Simulation summary

The reaction In(CH3)3(g) → In(CH3)2* + CH3* (dissociative adsorption; In(CH3)2 goes to the P atom and CH3 to the In atom) at two bonded surface atoms (bare In and bare P) on (111)A-oriented InP with a clean 2×2 surface (A = 1.80 nm² per surface cell) was studied in r²SCAN+rVV10 (remark: this method missed its lab check on barriers; no saddle was found; the barrier from the intact adsorbed state is unknown), where its reaction barrier referenced to the starting point of the path equals 0.00 eV.

Within LAK with a full core hole on r²SCAN geometries, an O atom (neighbours Ga at 1.87 Å (which has 5 O), Ga at 1.88 Å (4 O), Ga at 1.96 Å (4 O); 2.87 Å from the defect) at an O vacancy (charge +2; the missing O was bonded to 2 In and 2 Ga; nearest metals Ga at 2.0 Å, In at 2.4 Å, In at 3.0 Å, Ga at 3.1 Å and In at 3.3 Å) in amorphous In-Ga-O with In:Ga = 1:5 (remark: such values missed their lab check; a learned potential made the glass; includes a lasting rearrangement of the glass) is found to have an oxygen K-edge absorption threshold shift ΔE relative to the same atom in the absence of the defect of 0.59 eV and an O K-edge XAS centroid shift vs. the same atom in the defect-free structure of 0.12 eV.

Within r²SCAN with half a core hole, an O atom (neighbours Ga at 1.85 Å (which has 5 O), In at 2.11 Å (6 O), In at 2.21 Å (7 O), In at 2.26 Å (5 O)) in amorphous In-Ga-O with In:Ga = 3:1 (pristine, quenched model 8, 1 eV broadening, energies calibrated against the measured ZnO peak) (remark: not checked against measurements; a learned potential made the glass) is found to have an O K-edge absorption intensity at the top of peak 1 of 3 (as a cross section) of 0.94 Mb, an O K-edge absorption cross section at the 2nd of 3 peaks of 1.04 Mb and an O K-edge absorption cross section at the 3rd of 3 peaks of 0.89 Mb.

Within r²SCAN on HSE06 geometries, the complex formed by a zirconium atom occupying a hafnium lattice site and a titanium atom occupying a hafnium lattice site in monoclinic hafnium oxide (P2$_{1}$/c) (charge -1, spin 1/2, about C1 symmetry, nucleus: O with 2 Hf at 2.00 to 2.09 Å and 1 Ti at 2.05 Å, 2.05 Å from the atom with the most spin) is found to have a ¹⁷O NQCC of 0.82 MHz and an atomic spin population (Voronoi partitioning) of 0.018 electrons.

Within DFT-PBEsol, Ta diffusion along the Σ3 (111)[1-10] symmetric tilt grain boundary in fcc Cu (remark: the same calculation in r2SCAN missed its lab check) is found to have an activation energy for diffusion along [1$\bar{1}$0] (including any defect formation energy) of 1.91 eV, an activation energy for diffusion along [11$\bar{2}$] (including any defect formation energy) of 1.91 eV, a minimum activation energy over directions, referenced to bulk diffusion of -0.06 eV and an effective boundary activation energy with segregation, Q$_{gb}$ + E$_{seg}$, minus the bulk activation energy (lowest-Q direction) of -0.06 eV.

Within harmonic transition-state theory on r²SCAN+rVV10//rev-vdW-DF2, the reaction Cu(P(CH3)3)(acac)* → Cu(CH3C(O)CHC(CH2)O)(P(CH3)3)* + H* on Al-terminated θ-CuAl2(001) precovered with 2.7 CH3CH(CH2)CH3 per nm² (1.83 nm² cell, acac: acetylacetonate) (remark: the same calculation in rev-vdW-DF2 missed its lab check on clean surfaces' barriers; the surface itself rearranges; the layer rearranges into a higher form than its reference, and a lower one may exist; the search may have missed a lower arrangement of the layer; may be too fast, as any rise to the separated fragments isn't counted) is found to have a log₁₀ of the reaction probability per gas-surface collision at 300 °C, without blocking by the layer of 0.0.

SiCl$_{4}$* → SiCl$_{3}$* + Cl* on Si-terminated CoSi$_{2}$(111) with 3.4 Cp nm⁻² preadsorbed (in-plane cell area 1.49 nm²) was studied in rev-vdW-DF2 (remark: the barrier may be too high, as the path starts above the reactants' lowest state; the surface itself rearranges; the layer rearranges into a higher form than its reference, and a lower one may exist; the search may have missed a lower arrangement of the layer; the barrier may be too low, as DFT didn't follow the whole path), where its length of the breaking Si-Cl bond in the transition state equals 2.76 angstrom, its imaginary frequency of the transition state (magnitude, rigid slab) equals 55 cm-1, its net Bader charge of the adsorbate at the transition state equals -0.86 e and its ZPE(TS) − ZPE(reactant state) equals -0.06 eV.

Within r²SCAN+rVV10, the reaction H* + H* → H2(g) (recombinative desorption) at two top atoms that face each other across a trough (Ga-H and P-H) on otherwise clean GaP(110) (1.25 nm² cell) (remark: not checked against measurements; a state may be no true minimum) is found to have an energy of reaction to the adsorbed products, without desorption of 0.02 eV and an E$_{des}$ of the gas-phase product of 0.09 eV.

ZrCp(NMe₂)₃ on the bare (111) face of Al (adsorbed as the whole molecule, 0.91 per square nanometre) was studied in r²SCAN+rVV10 (remark: partly dissociated, with a bond stretched by over 18%), where its distortion energy of the surface on adsorption equals 0.66 eV, its E(adsorbate in adsorbed geometry) − E(relaxed free adsorbate) equals 3.49 eV, its adsorbate-surface interaction energy E$_{int}$ at the adsorbed geometry equals -5.28 eV and its E$_{c}$^nl contribution to E$_{ads}$ equals -0.90 eV.

Within HSE06-D3//r²SCAN+rVV10, CO(ads) on a-Ta$_{2}$O$_{5}$, OH site density 4.7 /nm² (adsorbed as the whole molecule, 0.79 per square nanometre) (remark: not checked against measurements; one small patch, and a learned potential made the glass; the surface is metastable, as it has a lower form) is found to have an adsorbate binding energy E$_{b}$ (more negative = stronger binding) of -0.40 eV.

A technetium atom occupying a zinc lattice site in wurtzite zinc oxide (P6$_{3}$mc) (charge +1, spin 2, about Cs symmetry, nucleus: Zn with 4 O at 1.95 to 2.01 Å, 3.06 Å from the atom with the most spin) was studied in hybrid DFT (HSE06), where its ⁶⁷Zn quadrupolar coupling constant C$_{Q}$ equals 17.4 MHz, its EFG asymmetry parameter η equals 0.09, its atomic spin population (Voronoi partitioning) equals 0.005 electrons, its l = 0 projected spin population in the atom's PAW sphere equals 0.003 electrons and its d-orbital spin population in the atom's PAW sphere equals 0.002 electrons.

H abstraction from H$_{2}$O* forming OH* and H* on Ru(10$\bar{1}$5) functionalized with 1.8 acac per nm² (1.69 nm² cell, acac: acetylacetonate) was studied in harmonic transition-state theory on optB88-vdW//rev-vdW-DF2 (remark: the same calculation in rev-vdW-DF2 missed its lab check on clean surfaces' barriers), where its log10 of the reverse rate constant in s⁻¹ at 300 °C, per site at unit coverages equals -0.1.

Within DFT (r2SCAN), interstitial Ta in amorphous ZrB$_{2}$ (largest-void insertion with ionic relaxation, mean of the per-site values) (remark: not checked against measurements; a learned potential made the glass) is found to have a formation energy in the Ta-rich limit (bulk Ta reference) of 0.42 eV.

a single Zr adatom at a close-packed step of fcc Co(100) was studied in transition-state theory on RPBE (remark: the same calculation in r2SCAN+rVV10 missed its lab check on barriers; only a scale, as the barrier is under 3 kT), where its periphery-diffusion hopping rate per path along the foot of the step at 400 °C equals 1e+11 s⁻¹.

a 5-atom Sn cluster on bare C54-TiSi$_{2}$(001) (no reaction with the surface) was studied in RPBE (remark: the same calculation in r2SCAN+rVV10 missed its lab check; rests on an intact structure that is metastable against reacting with the surface; the thin slab distorts; the surface is metastable, as it has a lower form), where its total energy difference, heaped or upright configuration minus flat-lying configuration equals 1.06 eV.

wurtzite AlN with Mg on 8.33% of the cation sites and Hf on 8.33% of the cation sites ((0001) film at +2% biaxial strain, one quasi-random Al40Mg4Hf4N48 cell, lowest unconstrained path found for polarization reversal in 48 formula units) was studied in DFT (LDA) (remark: not checked against measurements), where its polarization reversal barrier equals 70.4 meV per formula unit.

The etch reaction FeF3(s) + 2 Hacac(g) → FeF(acac)2(g) + 2 HF(g) of bulk solid phase of FeF$_{3}$ (R-3c) was studied in ωB97M-V//r²SCAN+rVV10 (remark: only r2SCAN+rVV10 has a lab check's verdict), where its energy change of the overall reaction per etched atom equals 1.66 eV.

The substitutional-interstitial W-O pair (W on the Mo site) in Mo (molybdenum) (Im$\bar{3}$m) (cell with 108 lattice sites, defect–defect distance 2.05 Å, 2 bridging host atoms, O 3-fold coordinated to Mo) was studied in PBEsol on rescaled r²SCAN geometries (remark: not checked against measurements), where its binding energy of the complex (positive if association is favoured) equals -0.114 eV.

Vacancy-assisted tantalum migration in Os (osmium) (P6$_{3}$/mmc) (substituting for Os, as a complex with a vacant Os site) was studied in PBEsol on r²SCAN geometries (remark: not checked against measurements), where its E$_{m}$ in the (001) plane equals 3.25 eV, its upper limit on the migration energy for diffusion in all three dimensions equals 3.39 eV, its energy of the highest solute–vacancy exchange transition state above the lowest-energy solute–vacancy pair equals 2.25 eV and its binding energy of the solute–vacancy pair (positive values mean binding) equals 0.17 eV.

the gas-phase dissociative ionization e⁻ + GeMe3(O2CH) → GeMe3 + O2CH⁺ (rearranged) + 2 e⁻ was studied in CCSD(T)//ωB97X-D3(BJ) (remark: not checked against measurements), where its minimum energy thermochemically required for the reaction at 0 K equals 12.17 eV.

A recoiling N atom in BN (F-43m) (bonded to 4 B, 184-atom cell at 0 K, kicked along [0.32 -0.48 1], 26° from pointing at a bonded neighbour, on a line that passes 0.6 Å from the N atom 4.4 Å ahead) was studied in r²SCAN molecular dynamics, where its highest kinetic energy reached by any atom except the primary knock-on atom after a recoil of 51.4 eV equals 12.9 eV, its highest kinetic energy reached by any atom except the primary knock-on atom after a recoil of 56.3 eV equals 13.7 eV and its highest kinetic energy reached by any atom except the primary knock-on atom after a recoil of 61.6 eV equals 14.7 eV.

Within DFT (r2SCAN), diffusion of the Al self-interstitial along the coincidence interface of IrAl(110) with Ta-terminated WC-type TaN(0001) (9:16 coincidence cell, rotation angle 5.9°, TaN strained by -0.4% and -4.2%) (remark: this method missed its lab check; an idealized interface) is found to have a migration barrier in the easiest direction minus the bulk's, plus the segregation energy of -2.55 eV.

The reaction Si3H8(g) → SiH(SiH3)2* + H* (dissociative adsorption) at two neighbouring atoms of a step's edge (bare Si and bare Si) on otherwise H-covered Si(001)-2×1 with unrebonded SB steps (4.73 nm² cell) was studied in transition-state theory on rev-vdW-DF2//r²SCAN+rVV10 (remark: r2SCAN+rVV10 missed its lab check on barriers; a spin crossing wasn't calculated; its electronic state is in doubt), where its log10(rate/s⁻¹) per free site from the gas at 1 Torr, 400 °C equals 2.1, its log10(rate/s⁻¹) per free site from the gas at 1 Torr, 600 °C equals 2.1, its log10(rate/s⁻¹) per free site from the gas at 1 Torr, 800 °C equals 2.2, its log10(rate/s⁻¹) per free site from the gas at 1 Torr, 1000 °C equals 2.3, its log10(k/s⁻¹) from the adsorbed state at 400 °C equals 10.4 and its log10(k/s⁻¹) from the adsorbed state at 600 °C equals 11.0.

Within DFT-PBEsol, Fe on Sn's site in rutile SnO2 (P42/mnm) (charge -1, 5 unpaired electrons) is found to have a Fe–O distance to the 4 nearest O neighbors of 2.04 angstrom, a k$_{stretch}$(Fe–O) for the 4 nearest O atoms of 2.0 eV/Å², a Fe–O distance (5th to 6th nearest O atoms) of 2.04 angstrom and a k$_{stretch}$(Fe–O) for the 5th–6th nearest O of 1.7 eV/Å².

Within rev-vdW-DF2, Pt(PF$_{3}$)$_{2}$ adsorbate on the Si-terminated (011) surface of PtSi (axis setting b < a < c) precovered with 10.1 Si atoms per nm² (in-plane cell area 1.58 nm²) (remark: this method missed its lab check on clean surfaces) is found to have a formation energy (reference phases: Pt(s), HF(g), PH$_{3}$(g), H$_{2}$(g)) of -5.50 eV and a ΔE$_{ads}$ relative to the clean surface (positive = weaker adsorption) of -0.24 eV.

Within RPBE//rev-vdW-DF2, the reaction Hf(cyclo[CCHCHCHCH])(Cp)* → Hf(cyclo[CCHCHCHCH])* + (Cp)* on Hf/N-terminated HfN(100) (remark: this method puts whole depositions too far uphill) is found to have a reaction energy with each species adsorbed separately of 0.70 eV.

Ge on La's site in hexagonal La2O3 (P-3m1) (net spin 1 μB at charge 0 and 0 μB at charge -1, in a metastable form at charge 0) was studied in DFT (r2SCAN) (remark: one charge is never the lowest (negative U); such energies were too low in their lab check), where its E$_{em}$ for electron capture at q = 0 (vertical, if radiative) equals 1.28 eV and its vertical optical transition energy for electron ionization at q = -1 equals 3.61 eV.

Within r²SCAN on r²SCAN+rVV10 geometries, substitutional W on the Ti site at the (101)-oriented head-to-tail 90° domain wall of tetragonal PbTiO$_{3}$ (q = +2, defect at (x, y, z) = (0.5, 0.5, 0.5) in the nonpolar parent cell, 1 defect/89 Å² of DW) (remark: not checked against measurements; the periodic cell distorts the wall's potential step; uncorrected for its images' field, which can attract the wall) is found to have a defect–domain-wall binding energy (positive = attractive) of 0.108 eV and an absolute energy difference between the two domains of 0.000 eV.

Within HSE06 on r²SCAN geometries, an interstitial Au atom in fluorinated silicate glass (SiOF) containing 7% F (net charge 0, mean of per-cell minimum-energy sites) (remark: not checked against measurements; the glass is a bond-switching model) is found to have a solution energy relative to an isolated Au atom of 0.09 eV.

The reaction Zr(NMe2)2* + F* + HNMe2(g) → Zr(NMe2)3* + HF(g) at the added Zr atom (originally bonded to 6 F) on β-ZrF$_{4}$(100) slab with one ZrF$_{4}$ unit added (surface area of 1.54 nm² per cell) was studied in HSE06-D3(BJ)//r²SCAN+rVV10 (remark: not checked against measurements; a state may be metastable), where its ΔE of ligand uptake equals 0.34 eV.

A cobalt atom occupying a gallium lattice site in beta-gallium oxide (C2/m) (Ga site type: 6 × O at mean 2.00 Å, spin polarization 2 μB at q = 0 and 3 μB at q = -1, metastable minimum used for q = 0) was studied in HSE06 + one-dimensional multiphonon theory (remark: a lower electronic state was found; other routes probably dominate; depends on where the coupling is taken; such values missed their lab check badly, and real capture can be far faster), where its σ$_{n}$ (direct multiphonon, 300 K, q = 0) equals 9e-19 cm², its σ$_{n}$ (direct multiphonon, 150 K, q = 0) equals 7.7e-19 cm², its σ$_{n}$ (direct multiphonon, 450 K, q = 0) equals 1.2e-18 cm², its C$_{n}$ (300 K, direct multiphonon capture, defect charge q = 0 before capture) equals 2e-11 cm³/s and its activation energy of the electron capture cross-section near 300 K, charge state 0 equals 0.02 eV.

the intermediate in the aqueous oxidation of the Si-Si bond of SiH2-Si on an edge of a ten-atom cage cut from silicon and capped with H, as on a (100) face (a cluster model of silicon) by H2O2 with F⁻ (3 further explicit waters, etchant at 1 mol/L, its parts already together, multistep oxidation; at this point: adduct) was studied in ωB97M-V/SMD//B3LYP-D4, where its bond order (Wiberg) of the Si–Si linkage to the departing fragment equals 0.92, its central Si atomic charge (IAO) equals 0.52 e, its leaving-silicon IAO charge equals -0.01 e and its Wiberg bond index (WBI) for the new Si-O bond equals 0.35.